DFT results

lutetium yttrium gallium oxide (LuY2Ga3O9) (space group P63cm), (11-20) surface plane by DFT (r2SCAN) -> surface energy per unit area 0.93 J/m²
Zr8ON6 (space group Fm-3m) by DFT (r2SCAN) -> formation energy -1.89 eV atom⁻¹
hafnium carbide (Hf2C) (space group R-3m), (10-17) surface plane by r²SCAN+D4 -> surface energy per unit area 2.20 J/m²
Rh2GaFe2LiO8(1 1 0) surface (space group P43212) by r²SCAN+U -> surface energy per unit area 1.62 J/m²
LiInTe2 (space group Pmc21) by r²SCAN+rVV10 -> atomic volume 32.6 Å3/atom
titanium nickel phosphide (TiNiP) (space group Pnma), (1 1 2) surface plane, non-spin-polarized by DFT (r2SCAN) -> surface energy per unit area 1.94 J/m²
MoGe (space group P213) by DFT (r2SCAN) -> atomic volume 15.3 Å3/atom
Ru3IrAs9Te3 (space group R3), temperature: 300, grain: 50 by Boltzmann equation in PET-MAD, on a structure that the potential relaxed and DFT didn't -> relative coherence contribution to the lattice thermal conductivity at room temperature (BTE, machine-learned potential) 1.05 %, MLIP-BTE ratio of four-phonon to total scattering for heat-conducting modes at room temperature 2.6 %, mean free path above which phonons carry half of the heat at room temperature (Boltzmann transport, machine-learned potential) 144.2 nm, κ_L along a at room temperature (MLIP, BTE) 10.31 W/m·K, bb component of the lattice thermal conductivity tensor at room temperature (BTE with MLIP force constants) 10.31 W/m·K, lattice thermal conductivity along the c axis at room temperature (BTE, MLIP) 11.08 W/m·K
yttrium aluminum nitride (YAl7N8) (space group P3m1) by DFT (r2SCAN) -> net magnetic moment μ 0.00 μB/atom
NbZrPbAgO6 (space group R3) by DD-RSH-CAM with spin-orbit coupling -> theoretical E_gap 4.52 eV
alpha-VO(SO4) (space group P4/n) by r²SCAN+U -> ρ 3.41 g/cm³, E_hull (compound itself excluded from the hull) 16 meV atom⁻¹ [observed: density = 3.36 g/cm³ (α, powder, X-ray density)]
HfZrAu6 (space group Pmm2) by revTPSS -> ρ 17.06 g/cm³, Fermi-level density of states 0.46 per eV per atom